Simulation summary

surface reaction cyclo[C(CH(CH3)2)CHCHC(CH3)(O)CHCH](a) → cyclo[C(C(CH3)2)CHCHC(CH3)(O)CHCH](a) + H(a) on the Ru(10-11) facet
functional: RPBE//rev-vdW-DF2
remark: not checked against measurements
reaction energy (each species adsorbed separately): -0.10 eV